Calculated properties

Task: estimate the r2SCAN molecular dynamics result for the recoil ejection of Cu from the surface of bare Cu(100) (kick 50° from the outward normal at a random open azimuth to the Cu atom, which has 8 Cu-Cu bonds to the surface and is outermost, 1.01 nm² cell at 0 K, one trajectory after a recoil of 8.799 eV) (remark: may be off, as the trajectory didn't conserve energy well).
Answer: kinetic energy of the Cu along the normal (at 128.06 fs) 0.83 eV and kinetic energy of the Cu along the normal (at 164.03 fs) 0.51 eV